Computed values

Compound  Symmetry  Method  Result
Nd3PuN4 (neodymium plutonium nitride)  P2/c, no. 13  r²SCAN  states at Fermi level with spin-orbit coupling 0.48 per eV per atom
Sc12Ni5Sb (scandium nickel antimonide)  Immm, no. 71  r²SCAN  states at Fermi level with spin-orbit coupling 0.79 per eV per atom
K2Pu2I2Cl5  I4/mmm, no. 139  r²SCAN+rVV10  states at Fermi level with spin-orbit coupling 0.59 per eV per atom
intermetallic Co2RhIr2  Cmmm, no. 65  r²SCAN  states at Fermi level with spin-orbit coupling 1.06 per eV per atom; cohesive energy with spin-orbit coupling 5.42 eV/atom
TaPd5As (tantalum palladium arsenide)  P4/mmm, no. 123  r²SCAN  states at Fermi level with spin-orbit coupling 0.61 per eV per atom
Hf4Cu2Zn5  P2/m  r²SCAN  states at Fermi level with spin-orbit coupling 0.64 per eV per atom; cohesive energy with spin-orbit coupling 3.71 eV/atom
Ba3Te2  R-3m  r²SCAN+rVV10  states at Fermi level with spin-orbit coupling 0.34 per eV per atom
intermetallic CaYPt2  Pmn21, no. 31  r²SCAN  states at Fermi level with spin-orbit coupling 0.36 per eV per atom; cohesive energy with spin-orbit coupling 5.24 eV/atom
Y8AuGe5  I-4  r²SCAN  states at Fermi level with spin-orbit coupling 0.45 per eV per atom
Sc6As2TeS3  C2/m, no. 12  r²SCAN  states at Fermi level with spin-orbit coupling 0.39 per eV per atom
Y2TiAu3Al4  P-4m2  r²SCAN  states at Fermi level with spin-orbit coupling 0.47 per eV per atom
intermetallic Ni2Pt  C2/m, no. 12  r²SCAN  states at Fermi level with spin-orbit coupling 1.04 per eV per atom; cohesive energy with spin-orbit coupling 4.84 eV/atom
AgAu6Zn2  P-62m  r²SCAN  states at Fermi level with spin-orbit coupling 0.26 per eV per atom
Na5Mg2Tl4  P2/m  r²SCAN  states at Fermi level with spin-orbit coupling 0.37 per eV per atom
intermetallic WFe2  P63/mmc, no. 194  r²SCAN  states at Fermi level with spin-orbit coupling 0.68 per eV per atom; cohesive energy with spin-orbit coupling 5.46 eV/atom
intermetallic Sr2HfPt4Ga3  P-4m2, no. 115  r²SCAN  states at Fermi level with spin-orbit coupling 0.62 per eV per atom
Pt2RhSi (platinum rhodium silicide)  C2/m, no. 12  r²SCAN  states at Fermi level with spin-orbit coupling 0.68 per eV per atom; cohesive energy with spin-orbit coupling 5.59 eV/atom
intermetallic Pd5Pt2Al  Pbam, no. 55  r²SCAN  states at Fermi level with spin-orbit coupling 1.02 per eV per atom
C14H16AuS6  P-1, no. 2  r²SCAN+rVV10  states at Fermi level with spin-orbit coupling 0.06 per eV per atom
intermetallic CaZr2Pt2  I4/mmm, no. 139  r²SCAN  states at Fermi level with spin-orbit coupling 0.45 per eV per atom; cohesive energy with spin-orbit coupling 5.63 eV/atom
Hf4ZnSnN2 (hafnium zinc tin nitride)  P-6m2, no. 187  r²SCAN  states at Fermi level with spin-orbit coupling 0.28 per eV per atom
La5Al2Te2 (lanthanum aluminum telluride)  Cmce, no. 64  r²SCAN+rVV10  states at Fermi level with spin-orbit coupling 0.67 per eV per atom
Sr5Au2Sn  I4/mcm  r²SCAN  states at Fermi level with spin-orbit coupling 0.68 per eV per atom
YSc2Sb (yttrium scandium antimonide)  Cmcm, no. 63  r²SCAN+rVV10  states at Fermi level with spin-orbit coupling 0.85 per eV per atom